Compound; System; Theory; Remark; Si–F distance between the reacting atoms in the transition state [Å]; Mo–O distance between the reacting atoms in the transition state [Å]; Si–O distance between the reacting atoms in the transition state [Å]; Mo–F distance between the reacting atoms in the transition state [Å]
a-Al2O3 (7.2 OH/nm²); "reaction O-[C3H9Si]* + MoOF4 → O-MoOF3* + [C3H9Si]F at a full inhibitor layer of (dimethylamino)trimethylsilane (bound by SiMe3(NMe2) + H* → SiC3H9* + C2H7N; 2.7 per nm²), supercell area of 1.11 nm²"; r2SCAN+rVV10; "an unconfirmed saddle; one patch of a glass that a learned potential made; the slab has a lower form"; 1.88; 2.00; 1.96; 2.06